First-principles data

Crystal & Space group & System & Theory & Calculated band-gap energy [eV] \\
\hline
AuNaTe4 & P2/c, monoclinic & - & PBEsol0 & 1.6 \\
HfSnS4 & P-4m2, tetragonal & under 1.5 GPa & GGA-PBEsol & 0.0 \\